Within PBE0-D3(BJ) on r²SCAN+rVV10 geometries, the reaction Sr-O + H2O → Sr-OH + H-O of one molecule with one Sr-O bond in amorphous SrTiO3 network (for one 2.63 Å bond chosen for a low-energy transition state, attacked Sr bonded to 7 O, leaving O bonded to 1 Ti and 3 Sr at 90°, 118° and 145° to that bond) (remark: barely checked against measurements; a learned potential made the glass; other bonds change too; probably about 0.2 eV too low, to judge by coupled cluster on molecules; the search is unsure in glasses with a metal; next to no barrier is left with zero-point energy; the attacked bond doesn't fully break) is found to have an activation barrier (from the molecule's lowest state beside the bond) of 0.03 eV.
Within rev-vdW-DF2, the reaction Sc(CH3CH(CH2)CH3)Cp2* + H* → ScCp2* + CH3CH(CH3)CH3* on Al/Sc-terminated Al3Sc(111) (remark: this method missed its lab check; a pose with a barely broken bond is lower) is found to have an activation barrier from the separately adsorbed reactants of 0.98 eV.
Ni(CO)4 adsorbate on the (101) surface of α-cristobalite SiO2 with a single silanol coverage of 4.9 per nm² (undissociated, 0.61 molecules/nm²) was studied in HSE06-D3//r²SCAN+rVV10 (remark: the same calculation in r2SCAN+rVV10 missed its lab check), where its adsorption energy (negative if bound) equals -0.52 eV.
Within RPBE on rescaled rev-vdW-DF2 geometries, W in place of one N atom in the top plane of the N-terminated ε-TaN(10-11) surface (W shifts off the site during geometry optimization) (remark: the same calculation in rev-vdW-DF2 missed its lab check on pure metals; reference state: metastable, as a structure with a displaced host atom lies over 1 eV lower) is found to have a segregation energy (from the like site 4.8 Å deep, negative if this site is favored) of -4.89 eV.
Within B2GP-PLYP-D3(BJ)//ωB97X-D3(BJ), the gas-phase dissociation GaCl2(SMe) → GaCl(SMe) + Cl (remark: not checked against measurements) is found to have a bond dissociation energy at 0 K of 4.20 eV.
Within PBEsol (partly with r²SCAN force constants) + T-matrix and Boltzmann transport, Ga on Al's site in alpha-Al2O3 [R-3c] (neutral, 1e20 defects/cm³) (remark: the same calculation in r2SCAN missed its lab check) is found to have a mean phonon-defect scattering rate from the force-constant change alone (2 THz) of 0.015 ns⁻¹, a mean phonon-defect scattering rate from the force-constant change alone (3 THz) of 0.087 ns⁻¹, a mean phonon-defect scattering rate from the force-constant change alone (4 THz) of 0.32 ns⁻¹, a mean phonon-defect scattering rate from the force-constant change alone (6 THz) of 3.0 ns⁻¹, a mean phonon-defect scattering rate from the force-constant change alone (8 THz) of 13 ns⁻¹ and a mean phonon-defect scattering rate from the force-constant change alone (12 THz) of 19 ns⁻¹.
Within transition-state theory on r²SCAN+rVV10, the reaction MoF6 → MoF5* + F* at a full inhibitor layer of acetylacetone (enol) (bound by Hacac → C5H7O2* + ½ H2; 3.4 per nm²) on bare TiN(100) (1.78 nm² cell, gas at 10 Pa) (remark: not checked against measurements; a product has no bond to the surface, and might desorb; each molecule is taken to wait as the bound ion; from a constrained structure, not a true saddle; its electronic state is in doubt; the top may be a constrained point on the way into the layer; with estimated vibrations) is found to have a log10 of the reverse rate constant in s⁻¹ (400 °C) of -1.1.
Within RPBE on r²SCAN+rVV10 geometries, one Cr atom on free-standing monolayer 1H-MoTe2 with O in place of one Te of the upper face (remark: not checked against measurements; assumes that the spin changes freely) is found to have a barrier to pass through the sheet from its deepest site of 1.48 eV.